Task: estimate the Tsu-Esaki tunnelling with the PBEsol/HSE06 barrier and PBEsol band mass result for TiN on 2.4 nm HfO2 and 0.7 nm SiO2, cap plane with 1 Al and 2 Zr, oxygen plane with 3 vacant, contact plane with 4 vacant, second plane with 2 O.
Answer: log10 of the gate leakage current density -4.36 A/cm²

Task: estimate the Tsu-Esaki tunnelling with the PBEsol/HSE06 barrier and PBEsol band mass result for TiC on 2.1 nm HfO2 and 0.7 nm SiO2, oxygen plane with 3 vacant, contact plane with 4 vacant, second plane with 3 N and 1 O.
Answer: log10 of the gate leakage current density -2.96 A/cm²